Computed values

According to r2SCAN+rVV10, tetragonal Ta8SnBi (P4mm) has a formation energy from the elements of 0.05 eV per atom.